Calculated properties

Formula  Space group  Functional  Result
Y$_2$Cu$_2$O$_2$TeS  P4mm  r2SCAN meta-GGA  energy above the ground-state hull 98 meV/atom; cohesive energy of the solid 5.49 eV per atom; ρ$_{calc}$ 6.11 g/cm3; ΔE$_f$ with SOC -2.124 eV per atom
Cu$_6$AuIn  P$\bar{6}$m2  r2SCAN meta-GGA  shear modulus 38.7 GPa; E 107 GPa; Poisson ratio 0.38; ρ$_{calc}$ 10.7 g/cm3; bulk modulus (K) 142 GPa; elastic anisotropy index Aᵁ 0.38
SmCuSi  P6$_3$/mmc  r2SCAN meta-GGA  imaginary dielectric function ε$_2$ (interband only) at 0.5 eV 11; imaginary dielectric function ε$_2$ (interband only) at 0.75 eV 25; imaginary dielectric function ε$_2$ (interband only) at 1 eV 57; imaginary dielectric function ε$_2$ (interband only) at 1.25 eV 34; imaginary dielectric function ε$_2$ (interband only) at 1.5 eV 22; imaginary dielectric function ε$_2$ (interband only) at 2 eV 9.2
InBi  Immm  r²SCAN+rVV10  formation enthalpy 0.0 eV per atom